Calculated properties

* baddeleyite-type HfO2, Sn_Hf-Ta_Hf pair, spin-polarized, total moment 0 μB at charge state -1 and 1 μB at charge state -2, not the lowest-energy structure but a metastable one at charge state -1: HISS + one-dimensional multiphonon theory with HSE06 coupling (remark: such values missed their lab check badly, and real capture can be far faster) σn(T = 300 K) for direct multiphonon capture of an electron at a defect of charge -1 4.2e-16 cm²
* MoP [P-6m2], Cl trapped at a vacancy of P: RPBE on rescaled r2SCAN geometries (remark: not checked against measurements) log10 of the vacancy concentration per host atom required to trap 50% of the Cl at 100 °C -81.0, log10 of the vacancy concentration per host atom required to trap 50% of the Cl at 400 °C -45.2, log10 of the vacancy concentration per host atom required to trap 50% of the Cl at 800 °C -28.6
* single H atom adsorbed on Ag(110): RPBE (remark: not checked against measurements) adatom binding energy relative to the free atom (negative = bound) -1.896 eV
* CO adsorbed on bare Ru(10-10), coverage 1.09 per nm², intact: r2SCAN+rVV10 (remark: this method missed its lab check) binding energy to the surface (negative if bound) -2.34 eV